Computed values

When the initial uptake of tetrakis(dimethylamido)hafnium after the inhibitor trimethoxy(phenyl)silane (100 Pa; a full layer wherever it stays) on clean W(110) surface versus an a-HfO2 surface with 6.7 OH groups per nm² (gas-phase precursor at a pressure of 10 Pa) is calculated with transition-state theory on r2SCAN+rVV10 (no better than guessing on published processes) (remark: this method missed its lab check on sticking probabilities; first steps on ideal surfaces, not a film's selectivity; one patch of a glass that a learned potential made; the limits are for a further step that takes 1 s or no time; this approach missed its lab check on selectivity; uptake on HfO2 is rough; uptake on W(110) may be too high), the log10 uptake-rate ratio, W(110) over HfO2, at 150 °C (lower bound) is 16.0, the log10 uptake-rate ratio, W(110) over HfO2, at 250 °C (lower bound) is 13.1, the log10 uptake-rate ratio, W(110) over HfO2, at 350 °C (lower bound) is 11.1, the upper bound of log_10(r_W(110)/r_HfO2), r = uptake rate, at 150 °C is 29.0, the upper bound of log_10(r_W(110)/r_HfO2), r = uptake rate, at 250 °C is 26.1 and the upper bound of log_10(r_W(110)/r_HfO2), r = uptake rate, at 350 °C is 24.2.